First-principles data

Compound  Symmetry  Case  Functional  Remark  Result
Na2AuAs (sodium gold arsenide)  #63  -  r2SCANh  -  theoretical bandgap 0.96 eV
Zn2Sc3In5Sn2O18  #143  -  r2SCAN, of the electrons alone, at long wavelengths  -  refraction index 2.080; birefringence δ 0.052
Hf3ZrO8  I-42m  (112) surface  the study of adsorption in HSE06 (starting from r2SCAN's structures)  on one of two sides that nearly tie  energy of fluorine adsorption with the Heyd–Scuseria–Ernzerhof (HSE06) functional 0.77 eV
Ag3SbTe4  C2/m  (42-1) surface  r2SCAN+rVV10  -  specific surface energy 0.49 J m⁻²
Gd4Si3O12  #220  -  HSE06 hybrid DFT  the magnetic order is undecided  net spin moment 0.37 μB/atom
BiNi2GaO6 (bismuth nickel gallium oxide)  #146  -  HSE06 hybrid DFT  -  net spin moment 0.00 μB/atom
BaThSiO5  P21/c  -  r2SCAN meta-GGA  -  net spin moment 0.00 μB/atom
KSr4Hf3Ti2ON9  #129  -  r2SCAN meta-GGA  -  net spin moment 0.00 μB/atom
CsCuHfS3  Cmcm  (010) surface, slab: large  the study of adsorption in HSE06+D4 (starting from r2SCAN+rVV10's structures)  -  E_ads of CO (HSE06+D4) -0.31 eV
AgAu3Bi2  R-3m  (20-25) surface  r2SCAN+rVV10  -  specific surface energy 0.97 J m⁻²
Y2MgTe4  R-3m  -  HSE06 hybrid DFT  -  theoretical smallest direct gap 2.56 eV
CaSnN2 (calcium tin nitride)  #43  -  r2SCAN+rVV10  -  density ρ 5.32 g/cm3; crystal binding energy relative to isolated atoms 4.44 eV atom⁻¹